First-principles data

formula & symmetry & theory & result \\
\hline
SmNiGe & Pnma, #62 & r²SCAN & states at the Fermi level per eV per atom of its element (Sm 5d) 0.61; states at the Fermi level per eV per atom of its element (Ni 3d) 0.83; states at the Fermi level per eV per atom of its element (Ge 4s) 0.025; states at the Fermi level per eV per atom of its element (Ge 4p) 0.57 \\
BaPu2Cl8 & Cm & r2SCAN+U & field gradient Vzz (Ba) 6.22 ×10²¹ V/m²; field gradient's asymmetry (Ba) 0.57; quadrupole coupling size (Ba) 35.5 MHz; highest NQR line (Ba) 18.7 MHz \\
V2Ga3 & P4/m, #83 & r²SCAN & formation energy -0.23 eV/atom \\
Y2Ga2Al & P4/mbm, #127 & r²SCAN & formation energy -0.71 eV/atom \\
BaPdSn & P21/c, #14 & r²SCAN & volume 29.2 Å³/atom \\
Ti2ON2 & P1 & r²SCAN & electron density of states mass 0.94 m_e; effective density of conduction states at 300 K 2.3e+19 per cm³; distance to the next conduction band 0.60 eV; hole mass 1.4 m_e; hole density of states mass 2.3 m_e; effective density of valence states at 300 K 8.6e+19 per cm³ \\
PdTcO5 & P1, #1 & r2SCAN+rVV10 shifted to the HSE06 gap & refractive index at 589 nm (at 12° from c) 2.14; refractive index at 589 nm (nearly perpendicular to the bc plane) 2.31; refractive index at 589 nm (along b) 4.13 \\
LiRhP2O7 & P21, #4 & r2SCAN shifted to the HSE06 gap & onset of direct absorption at 1 per μm 3.71 eV; calculated onset above band gap 0.13 eV; onset of direct absorption at 10 per μm 4.11 eV; direct absorption at 589 nm 0.00 per μm; efficiency of an ideal solar cell 0.5 μm thick by direct absorption 0.5 % \\